Calculated properties

We ran GGA-PBEsol on NbV4Fe5 (110) [P4/mmm, no. 123] (5.9 Å thin film) and found that its electronic density of states near the Fermi level (within about 0.2 eV) is 0.934 states/eV per atom. When Pd2AuCuSn4 (11-20) [P-3m1, no. 164] (10.3 Å thin film) is calculated with DFT-LDA, the electronic density of states near the Fermi level (within about 0.2 eV) is 0.488 states/eV per atom. When the (110) surface of Y4RuNi3 [P4/mmm] (11.8 Å film) is calculated with r2SCAN+rVV10, the electronic density of states near the Fermi level (within about 0.2 eV) is 0.710 states/eV per atom. We ran r2SCAN meta-GGA on AgAl [P2_1/m, no. 11] and found that its electronic density of states near the Fermi level (within about 0.2 eV) is 0.221 states/eV per atom. We ran HSE06 hybrid DFT on MnAuAg (100) [I4mm, no. 107] (8.3 Å thin film) and found that its electronic density of states near the Fermi level (within about 0.2 eV) is 0.332 states/eV per atom, its spin polarisation of the electronic states near the Fermi level is -25.03 % and its maximum spin magnetic moment on a single atom is 4.584 μ_B. We ran MS-PBEl on ZrNiGe (001) [Pnma, no. 62] (14.6 Å thin film) and found that its electronic density of states near the Fermi level (within about 0.2 eV) is 0.538 states/eV per atom. We ran HSEsol on SrCa2Ga2 (100) [I4/mmm, no. 139] (7.3 Å thin film) and found that its electronic density of states near the Fermi level (within about 0.2 eV) is 0.622 states/eV per atom. When the (0001) surface of MnPt2Ni9 [P-3m1] (6.2 Å film) is calculated with r2SCAN meta-GGA, the electronic density of states near the Fermi level (within about 0.2 eV) is 0.754 states/eV per atom and the maximum spin magnetic moment on a single atom is 3.750 μ_B. We ran vdW-DF-cx on BaMg2Si2 (100) [I4/mmm, no. 139] (6.9 Å thin film) and found that its electronic density of states near the Fermi level (within about 0.2 eV) is 0.474 states/eV per atom. We ran HSEsol+SOC on a (11-20) surface slab of Y2PtTe (approximately 10 Å thick, indexed in the ordered unit cell, with Pd on the outermost Pt sites) and found that its electronic density of states near the Fermi level (within about 0.2 eV) is 0.427 states/eV per atom. We ran r2SCAN meta-GGA on V5Cr4Ni [P4/mmm, no. 123] and found that its electronic density of states near the Fermi level (within about 0.2 eV) is 0.985 states/eV per atom. When the (110) surface of RuRhAlSi [F-43m] (8.3 Å film) is calculated with r2SCAN meta-GGA, the electronic density of states near the Fermi level (within about 0.2 eV) is 0.390 states/eV per atom. We ran TM on the (0001) surface of PtCu3 [P63/mmc] (8.4 Å film) and found that its electronic density of states near the Fermi level (within about 0.2 eV) is 0.389 states/eV per atom. We ran SOGGA on Nb2V3Mo2 (0001) [R-3m, no. 166] (12.5 Å thin film) and found that its electronic density of states near the Fermi level (within about 0.2 eV) is 1.200 states/eV per atom. When BaMgPtGe2 (100) [I-4m2, no. 119] (4.4 Å thin film) is calculated with DFT-LDA (remark: doubtful), the electronic density of states near the Fermi level (within about 0.2 eV) is 0.525 states/eV per atom. When alpha-zirconium monosilicide (110) (6.6 Å thin film) is calculated with GGA-PBEsol, the electronic density of states near the Fermi level (within about 0.2 eV) is 0.471 states/eV per atom. We ran DFT-LDA on CoFe (110) [Pm-3m, no. 221] (4.0 Å thin film) and found that its electronic density of states near the Fermi level (within about 0.2 eV) is 0.863 states/eV per atom, its spin polarisation of the electronic states near the Fermi level is -41.95 %, its maximum spin magnetic moment on a single atom is 2.712 μ_B, its spin-orbit-induced magnetic anisotropy energy (positive for an easy axis) is 0.033 meV atom⁻¹, its MAE per unit area of the film (positive for easy axis) is 0.195 mJ/m² and its orbital contribution to the magnetic moment of the most magnetic element is 0.064 μ_B. When AgCu5Zn4 [P4/mmm, no. 123] is calculated with GGA-PBEsol, the electronic density of states near the Fermi level (within about 0.2 eV) is 0.266 states/eV per atom. When TaWN (11-20) [P3m1, no. 156] (4.6 Å thin film) is calculated with GGA-PBEsol, the electronic density of states near the Fermi level (within about 0.2 eV) is 0.920 states/eV per atom. We ran BEEF-vdW on BaAuO2 [R-3m, no. 166] and found that its electronic density of states near the Fermi level (within about 0.2 eV) is 1.562 states/eV per atom and its mean Fermi speed is 1.460 10⁵ m/s. We ran DFT-LDA on the (001) surface of ScNiAl2 [Cmcm] (16.6 Å film) and found that its electronic density of states near the Fermi level (within about 0.2 eV) is 0.579 states/eV per atom. When V5Mo (100) [Cmmm, no. 65] (6.3 Å thin film) is calculated with GGA-PBEsol, the electronic density of states near the Fermi level (within about 0.2 eV) is 1.498 states/eV per atom. When RuCo2Ag [P3m1, no. 156] is calculated with GGA-PBEsol, the electronic density of states near the Fermi level (within about 0.2 eV) is 0.913 states/eV per atom, the mean Fermi speed is 3.236 10⁵ m/s, the spin polarisation of the electronic states near the Fermi level is -5.22 %, the shear modulus (VRH average) is 81.41 GPa, the Hill Young's modulus EH is 216.1 GPa and the C11 is 367.9 GPa. When the (100) surface of YFePdSi2 [I-4m2] (5.9 Å film) is calculated with HISS (remark: doubtful), the electronic density of states near the Fermi level (within about 0.2 eV) is 0.312 states/eV per atom.